transition-state theory on rev-vdW-DF2//r2SCAN+rVV10 predicts that the reaction [C2H5O]* + Ru(EtCp)2 → EtCp* + [C2H5O]Ru(EtCp) (Ru(EtCp)2 = bis(ethylcyclopentadienyl)ruthenium) at a full inhibitor layer of ethanol (bound by EtOH + OH* → C2H5O* + H2O; 5.4 per nm²) on amorphous Al2O3 with 7.2 OH per nm² (1.11 nm² cell, gas at 10 Pa) (remark: not checked against measurements; from a constrained structure, not a true saddle; one patch of a glass that a learned potential made; the slab has a lower form; with estimated vibrations) has a log10 of the rate constant of the reaction from the adsorbed state in s⁻¹ (250 °C) of -34.7. transition-state theory on HSE06-D3(BJ)//r2SCAN+rVV10 gives the reaction O-[C4H12NSi]* + HfCp2Cl2 → O-Hf(C5H5)2Cl* + [C4H12NSi]Cl (HfCp2Cl2 = dichlorobis(cyclopentadienyl)hafnium) at a full inhibitor layer of bis(dimethylamino)dimethylsilane (bound by SiMe2(NMe2)2 + H* → SiC4H12N* + C2H7N; 1.7 per nm²) on OH-terminated amorphous HfO2 (6.7 OH nm⁻²) (1.19 nm² slab cell, gas phase at 10 Pa) (remark: not checked against measurements; from a constrained structure, not a true saddle; one patch of a glass that a learned potential made; with estimated vibrations) a log10 of the rate constant of the reaction from the adsorbed state in s⁻¹ (250 °C) of -24.4. transition-state theory on rev-vdW-DF2//r2SCAN+rVV10 predicts that the reaction [C5H4N]* + MoO2Cl2 → Cl* + [C5H4N]MoO2Cl* at a full inhibitor layer of pyridine (bound by pyridine → C5H4N* + ½ H2; 4.7 per nm²), less one molecule per cell, on bare W(110) (1.48 nm² cell, gas at 10 Pa) (remark: not checked against measurements; from a constrained structure, not a true saddle; with estimated vibrations) has a log10 of the rate constant of the reaction from the adsorbed state in s⁻¹ (400 °C) of 12.3. transition-state theory on ωB97M-V//r2SCAN+rVV10 gives the reaction Si-H* + PH2(tBu) → Si-PH(tBu)* + H2 (PH2(tBu) = (tert-butyl)phosphine) on Si(100)-(2×1), with one H on each dimer atom (1.18 nm² cell, gas at 10 Pa) (remark: r2SCAN+rVV10 missed its lab check on sticking probabilities; with estimated vibrations) a log10 of the rate constant of the reaction from the adsorbed state in s⁻¹ (250 °C) of -9.3. transition-state theory on ωB97M-V//r2SCAN+rVV10 gives the reaction [C4H7O2]* + Ru(EtCp)2 → EtCp* + [C4H7O2]Ru(EtCp) (Ru(EtCp)2 = bis(ethylcyclopentadienyl)ruthenium) at a full inhibitor layer of butanoic acid (bound by nPrCOOH + OH* → C4H7O2* + H2O; 0.7 per nm²) on SiOCH, modeled as methylated amorphous SiO2 with 2.8 Si-CH3 and 1.4 OH per nm² (1.45 nm² slab cell, gas phase at 10 Pa) (remark: not checked against measurements; a higher saddle may lie on the way; from a constrained structure, not a true saddle; one patch of a glass that a learned potential made; the slab may have a lower form; with estimated vibrations) a log10 of the rate constant of the reaction from the adsorbed state in s⁻¹ (250 °C) of -17.2. transition-state theory on rev-vdW-DF2//r2SCAN+rVV10 gives the reaction [CH3O3S]* + Hf(NMe2)4 → NMe2* + [CH3O3S]Hf(NMe2)3* (Hf(NMe2)4 = tetrakis(dimethylamido)hafnium) at a full inhibitor layer of methanesulfonic acid (bound by MeSO3H → CH3SO3* + ½ H2; 5.7 per nm²), less one molecule per cell, on pristine Ru(0001) (1.57 nm² slab cell, gas phase at 10 Pa) (remark: not checked against measurements; with estimated vibrations) a log10 of the rate constant of the reaction from the adsorbed state in s⁻¹ (250 °C) of -9.2. transition-state theory on optB88-vdW//r2SCAN+rVV10 gives the reaction [CH3O3S]* + Hf(NMe2)4 → NMe2* + [CH3O3S]Hf(NMe2)3 (Hf(NMe2)4 = tetrakis(dimethylamido)hafnium) at a full inhibitor layer of methanesulfonic acid (bound by MeSO3H + NH2* → CH3SO3* + NH3; 3.4 per nm²) on amorphous Si3N4 film surface with NH2 and NH site densities of 4.3 and 4.3 nm⁻², respectively (1.16 nm² slab cell, gas phase at 10 Pa) (remark: not checked against measurements; a higher saddle may lie on the way; an unconfirmed saddle; its edge-sharing tetrahedra may be unusually reactive; one patch of a glass that a learned potential made; the slab has a lower form; with estimated vibrations) a log10 of the rate constant of the reaction from the adsorbed state in s⁻¹ (250 °C) of -22.7. transition-state theory on optB88-vdW//r2SCAN+rVV10 predicts that the reaction Ru(dmbd)(CO)3 → Ru(CO)3* + dmbd* (Ru(dmbd)(CO)3 = tricarbonyl(2,3-dimethylbutadiene)ruthenium) at a full inhibitor layer of acetylacetone (enol) (bound by Hacac → C5H7O2* + ½ H2; 3.4 per nm²), less one molecule per cell, on bare TiN(100) surface (1.78 nm² slab cell, gas phase at 10 Pa) (remark: not checked against measurements; from a constrained structure, not a true saddle; its electronic state is in doubt; with estimated vibrations) has a log10 of the rate constant of the reaction from the adsorbed state in s⁻¹ (250 °C) of -14.9. transition-state theory on ωB97M-V//r2SCAN+rVV10 predicts that the reaction O-H* + Ru(EtCp)2 → O-Ru(EtCp)* + EtCpH (Ru(EtCp)2 = bis(ethylcyclopentadienyl)ruthenium) at a full inhibitor layer of butylphosphonic acid (bound by BuPO3H2 + OH* → PC4H10O3* + H2O; 4.5 per nm²), less one molecule per cell, on hydroxylated m-ZrO2(-111) with 4.5 × 10¹⁴ bridging OH/cm² (1.33 nm² slab cell, gas phase at 10 Pa) (remark: not checked against measurements; from a constrained structure, not a true saddle; the reference layer relaxed to a lower form; with estimated vibrations) has a log10 of the rate constant of the reaction from the adsorbed state in s⁻¹ (250 °C) of -41.1. transition-state theory on HSE06-D3(BJ)//r2SCAN+rVV10 gives the reaction N-H* + HfCp(NMe2)3 → N-Hf(NMe2)3* + CpH (HfCp(NMe2)3 = (cyclopentadienyl)tris(dimethylamido)hafnium) on AlN(0001), with NH2 on three in four of the top Al atoms and NH3 on the rest (1.00 nm² cell, gas at 10 Pa) (remark: r2SCAN+rVV10 missed its lab check on sticking probabilities; a lower path may exist; the polar slab has an unscreened field; with estimated vibrations) a log10 of the rate constant of the reaction from the adsorbed state in s⁻¹ (250 °C) of -20.6. transition-state theory on rev-vdW-DF2//r2SCAN+rVV10 predicts that the reaction Ru(tmm)(CO)3 → Ru(tmm)(CO)2* + CO* (Ru(tmm)(CO)3 = tricarbonyl(trimethylenemethane)ruthenium) at a full inhibitor layer of CF3COOH (bound by CF3COOH → C2O2F3* + ½ H2; 6.1 per nm²) on pristine Cu(111) (1.48 nm² slab cell, gas phase at 10 Pa) (remark: not checked against measurements; a surface atom is drawn up, over an unknown barrier; an unconfirmed saddle; with estimated vibrations) has a log10 of the rate constant of the reaction from the adsorbed state in s⁻¹ (250 °C) of -6.1. transition-state theory on optB88-vdW//r2SCAN+rVV10 predicts that the reaction O-[C6H11]* + Hf(NMe2)4 → O-Hf(NMe2)3* + [C6H11]NMe2 (Hf(NMe2)4 = tetrakis(dimethylamido)hafnium) at a full inhibitor layer of 3-hexyne (bound by hexyne + H* → C6H11*; 2.7 per nm²) on amorphous TiO2 with 4.1 OH per nm² (1.46 nm² cell, gas at 10 Pa) (remark: not checked against measurements; one patch of a glass that a learned potential made; with estimated vibrations) has a log10 of the rate constant of the reaction from the adsorbed state in s⁻¹ (250 °C) of 0.3.